{"formula": "B2O3 (boron oxide)", "sg": "Cmc21", "xc": "derived from r²SCAN and from diffusion Monte Carlo on cohesion (with LDA's fixed nodes)", "cohesive energy per volume by diffusion Monte Carlo [eV/Å³]": 0.897}
{"formula": "LiBe3O5B", "sg": "P21", "xc": "derived from r²SCAN and from diffusion Monte Carlo on cohesion (with LDA's fixed nodes)", "cohesive energy per volume by diffusion Monte Carlo [eV/Å³]": 0.808}
{"formula": "CaSi2B2O8", "sg": "P-1", "xc": "derived from r²SCAN and from diffusion Monte Carlo on cohesion (with LDA's fixed nodes)", "cohesive energy per volume by diffusion Monte Carlo [eV/Å³]": 0.768}
{"formula": "calcite-type aluminum orthoborate", "xc": "derived from r²SCAN and from diffusion Monte Carlo on cohesion (with LDA's fixed nodes)", "cohesive energy per volume by diffusion Monte Carlo [eV/Å³]": 0.834}
{"formula": "Mg2ZrB4O10", "sg": "Pc", "xc": "derived from r²SCAN and from diffusion Monte Carlo on cohesion (with LDA's fixed nodes)", "cohesive energy per volume by diffusion Monte Carlo [eV/Å³]": 0.775}
{"formula": "MgB2C2", "sg": "Cmce", "xc": "derived from r²SCAN and from diffusion Monte Carlo on cohesion (with LDA's fixed nodes)", "cohesive energy per volume by diffusion Monte Carlo [eV/Å³]": 0.630}
{"formula": "Be4SiN4", "sg": "Pmm2", "xc": "derived from r²SCAN and from diffusion Monte Carlo on cohesion (with LDA's fixed nodes)", "cohesive energy per volume by diffusion Monte Carlo [eV/Å³]": 0.731}